PET-MAD-S 1.6 (machine-learned potential) predicts that AgCu2AsTe4 (I-42m) has a shear modulus (Hill average) of 17.07 GPa, a Young's modulus (Hill average) of 45.84 GPa, an elastic constant C11 of 64.81 GPa, an elastic constant C12 of 45.43 GPa, an elastic constant C13 of 40.27 GPa and an elastic constant C33 of 58.33 GPa.

HSE gives BaZrV2O8 (P-3m1) a formation energy of -3.0 eV/atom.

GGA-PBEsol gives CdSc2O (R3m) (on the lattice of MgSc2O) a resistivity times mean free path, ρλ (in the basal plane) of 13.97 10⁻¹⁶ Ω m² and a resistivity times mean free path, ρλ (along c) of 37.24 10⁻¹⁶ Ω m².

SCAN gives monoclinic LiMnO<sub>2</sub> (remark: not the ground state) a magnetic moment of 1.0 μB/atom.